Simulation summary

Compound, Space group, Case, Method, Remark, Result
PbTa2V2O11, R-3m, -, PBEsol, -, hole effective mass (harmonic mean over directions) 1.837 m₀; median energy of optical excitations 5.800 eV
ScSbSe3, P21/m, -, vdW-DF-cx, -, hole effective mass (harmonic mean over directions) 0.696 m₀
monoclinic MgLiCl2Br, P21/m, -, PBEsol, doubtful, hole effective mass (harmonic mean over directions) 1.458 m₀
rhombohedral ZnK4Sb2, R-3m, -, r2SCAN, doubtful, hole effective mass (harmonic mean over directions) 1.747 m₀
monoclinic AgCuCr2SbS6, C2, -, r2SCAN, -, hole effective mass (harmonic mean over directions) 0.925 m₀; arithmetic mean of the Voigt and Reuss shear moduli 15.33 GPa; E_VRH 42.25 GPa; maximum local spin moment 2.761 μB; mixing enthalpy with respect to C2/m Cr2Ag2SbS6 and C2/m Cr2Cu2SbS6 8.567 meV/atom; Voigt-Reuss-Hill Poisson ratio ν_VRH 0.378
Ca2SnSiO6, C2/m, -, LDA, -, hole effective mass (harmonic mean over directions) 2.011 m₀
scheelite-type scandium orthovanadate, I41/a, -, PBEsol, doubtful, hole effective mass (harmonic mean over directions) 1.744 m₀
W3Mo2S7Se3, Cm, "sheet, 2 layers", optB88-vdW, -, hole effective mass (harmonic mean over directions) 1.125 m₀
monoclinic Al2Se5, C2/m, -, r2SCAN+D3(BJ), -, hole effective mass (harmonic mean over directions) 0.815 m₀
orthorhombic HgBeS2, Pmn21, -, r2SCAN, -, hole effective mass (harmonic mean over directions) 0.953 m₀
monoclinic CoSr3C3PN2, Pm, -, r2SCAN+rVV10, -, hole effective mass (harmonic mean over directions) 2.480 m₀
cubic AlTl2NaF6, Fm-3m, -, PBEsol, -, hole effective mass (harmonic mean over directions) 1.053 m₀; arithmetic mean of the Voigt and Reuss shear moduli 20.24 GPa; E_VRH 53.55 GPa; elastic modulus C11 77.76 GPa; elastic modulus C12 36.71 GPa
CuGeNO, Pmc21, -, r2SCAN, doubtful, hole effective mass (harmonic mean over directions) 1.132 m₀
orthorhombic Zn4Mg4SeTe7, Pmm2, -, r2SCAN, -, hole effective mass (harmonic mean over directions) 0.368 m₀; arithmetic mean of the Voigt and Reuss shear moduli 18.32 GPa; E_VRH 48.27 GPa; mixing enthalpy with respect to Pmm2 Mg8SeTe7 and Pmm2 Zn8SeTe7 18.79 meV/atom; Voigt-Reuss-Hill Poisson ratio ν_VRH 0.318; longitudinal sound velocity v_l (polycrystalline) 3.875 km s⁻¹
rhombohedral RhCsSe2, R3m, -, SCAN, -, hole effective mass (harmonic mean over directions) 1.218 m₀
monoclinic Ga4In2Te5Se, Cm, -, LDA, -, hole effective mass (harmonic mean over directions) 0.282 m₀
monoclinic CdFrI3, C2/m, -, r2SCAN+rVV10, -, hole effective mass (harmonic mean over directions) 0.764 m₀
ZnSbI, Cmcm, -, TASK, -, hole effective mass (harmonic mean over directions) 0.308 m₀
trigonal strontium zincate (SrZnO2), P3121, -, r2SCAN, -, hole effective mass (harmonic mean over directions) 2.451 m₀; arithmetic mean of the Voigt and Reuss shear moduli 32.86 GPa; E_VRH 89.08 GPa; elastic modulus C11 152.4 GPa; elastic modulus C12 94.12 GPa; elastic modulus C13 74.49 GPa
monoclinic AuCsTe2Se, C2/c, -, LDA, -, hole effective mass (harmonic mean over directions) 0.796 m₀
NaBGeO4, I-4, -, mBEEF, doubtful, hole effective mass (harmonic mean over directions) 2.705 m₀
orthorhombic Ag2SiSSe2, Cmc21, -, r2SCAN, -, hole effective mass (harmonic mean over directions) 0.917 m₀
rhombohedral ordered Sn0.5Ge1.5O3, R3, -, r2SCAN+rVV10, -, hole effective mass (harmonic mean over directions) 0.826 m₀; median energy of optical excitations 7.713 eV; mixing enthalpy with respect to R-3 Sn2O3 and R-3 Ge2O3 65.39 meV/atom
rhombohedral HgAlBSnO6, R3, -, r2SCAN, doubtful, hole effective mass (harmonic mean over directions) 1.829 m₀
orthorhombic Li3KCs2Se3O12, Imm2, -, SCAN+rVV10, doubtful, hole effective mass (harmonic mean over directions) 2.552 m₀
WSSe, Pmma, "sheet, 1 layer", r2SCAN+D3(BJ), -, hole effective mass (harmonic mean over directions) 0.413 m₀
orthorhombic Ag2SiS3, Cmc21, -, PBEsol, -, hole effective mass (harmonic mean over directions) 0.747 m₀; arithmetic mean of the Voigt and Reuss shear moduli 17.54 GPa; E_VRH 48.25 GPa; Voigt-Reuss-Hill Poisson ratio ν_VRH 0.375; longitudinal sound velocity v_l (polycrystalline) 4.377 km s⁻¹
orthorhombic ordered MgTe0.75S0.25, Amm2, -, SOGGA, -, hole effective mass (harmonic mean over directions) 0.484 m₀; ω_max(Γ) of the simulation cell 321.7 cm⁻¹
CdAl4SbAs2PSe, Pm, -, EV93, -, hole effective mass (harmonic mean over directions) 0.344 m₀
cubic ThCs2I6, Fm-3m, -, r2SCAN, doubtful, hole effective mass (harmonic mean over directions) 1.077 m₀
monoclinic BiLa3O3, C2/m, -, PBEsol, -, hole effective mass (harmonic mean over directions) 0.261 m₀
AlVNb2O8, Cm, -, MVS, doubtful: the gap is so narrow that the bands may be inverted, hole effective mass (harmonic mean over directions) 5.088 m₀